| Formula | Symmetry | System | Functional | Remark | Result |
|---|---|---|---|---|---|
| AlFI3 on Al/Ir-terminated IrAl(110) | - | - | rev-vdW-DF2 | this method missed its lab check; a bond is so stretched that an adsorbate may be little more than its pieces; some starts fell apart, so it may be short-lived | energy of formation from Al(s), HF(g), HI(g) and H2(g) -7.52 eV |
| gaseous Pt(CO)2(NH3) | - | name: amminedicarbonylplatinum | binary-encounter-Bethe (BEB) theory on Hartree-Fock orbitals with an ωB97M-V threshold | not checked against measurements; Hartree-Fock's electronic state may differ from DFT's | maximum total electron-impact ionization cross section 14.8 Å²; electron energy E_max at peak ionization cross section 84 eV |
| InGaZnO4 in the amorphous phase | - | O atom (bonded to 3 In at 2.08 to 2.14 Å), defect-free, quenched sample 2 | r2SCAN with semicore states | such values missed their lab check; a learned potential made the glass | ¹⁷O quadrupole coupling constant (C_Q) 4.91 MHz |
| Na2Tl | C2221 | r2SCAN structure, axes a < c < b | HSE06 + Boltzmann transport with a constant relaxation time | the same calculation in r2SCAN missed its lab check on Hall coefficients for a constant mean free path; its Fermi surface is small, so slight doping could change this greatly | ordinary R_H at 295 K (H ∥ a, low-field limit, negative if electron-like) -56.2 ×10⁻¹⁰ m³/C; ordinary Hall coefficient for B ∥ b and ω_cτ ≪ 1 at 295 K (R_H < 0 for electrons) -163 ×10⁻¹⁰ m³/C; normal Hall coefficient at 295 K in a weak magnetic field parallel to c (negative for n-type conduction) -208 ×10⁻¹⁰ m³/C; ordinary Hall effect (OHE) coefficient averaged over orientations at 295 K (weak field, negative for electrons) -142 ×10⁻¹⁰ m³/C |
| cubic molybdenum | Im-3m | Mo interstitial at the 1/2⟨111⟩ 71° mixed dislocation, Burgers vector 1/2⟨111⟩, line along ⟨111⟩, glide plane (110), one defect per 8.1 Å of line | r2SCAN on PBEsol geometries | this method missed its lab check in other metals; may not be converged with the cell's size | defect–dislocation binding energy, positive for attraction 6.92 eV |
| gaseous Al(O2CH)3⁺ | - | doublet, rearranged, cation of: tris(formato)aluminium | ωB97X-D3(BJ) | - | Al-O distance (min.) 1.845 angstrom |
| reaction NH3* + O* → NH2* + OH* on Ru(0001) precovered with 7.9 O per nm² | - | 1.02 nm² cell | harmonic transition-state theory on optB88-vdW//rev-vdW-DF2 | the same calculation in rev-vdW-DF2 missed its lab check on clean surfaces' barriers; no saddle was found on the path | log10(k_rev/s⁻¹) at 300 °C, per site at unit coverages 10.9 |
| the gas-phase silylation Ti(N(CH3)2)2Cl2 + SiH4 → Ti(N(CH3)2)2(SiH3)Cl + HCl | - | - | PW6B95-D3(BJ)//ωB97X-D3(BJ) | not checked against measurements | enthalpy of the singlet transition state relative to the separated reactants at 298 K 182.2 kJ mol⁻¹ |